| Compound | Space group | System | Theory | Computed Eg [eV] |
|---|---|---|---|---|
| tetragonal Sc3Ru2Co | P4/mmm, No. 123 | - | HSE06 hybrid DFT | 0.00 |
| hexagonal Mg2LaSmCu4 | P-6m2, No. 187 | 1:1 superlattice | HISS | 0.00 |
| orthorhombic YLuGe2 | Pbcm, No. 57 | 2:2 superlattice | HSE06 hybrid DFT | 0.00 |
| Sb2S2Te | - | 2D form, parallel bilayer, S-on-Te stacking | HSE06+D3 | 1.42 |
| tetragonal ordered Sn0.5Ge0.5Se2 | I-4, No. 82 | 1:1 superlattice | GW (G₀W₀@r2SCAN) | 2.65 |
| tetragonal TiNbAl2 | P4/mmm, No. 123 | 2:2 superlattice | HSE06 hybrid DFT | 0.00 |
| tetragonal ordered ZnS0.25Se0.75 | I-42m, No. 121 | - | r2SCAN50 | 5.10 |
| tetragonal V5Cu | P4/mmm, No. 123 | - | DFT-LDA | 0.00 |
| orthorhombic HfZrTiAlN | Amm2, No. 38 | 1:1 superlattice | optB86b-vdW | 0.00 |
| hexagonal ordered Hf2OsAl1.5In1.5 | P-6m2, No. 187 | 1:1 superlattice | HISS | 0.00 |
| IrSnPb | P4/mmm | 2 + 2 superlattice | mBEEF | 0.00 |
| tetragonal CaYSe2 | P4/mmm, No. 123 | - | AM05+SOC | 0.00 |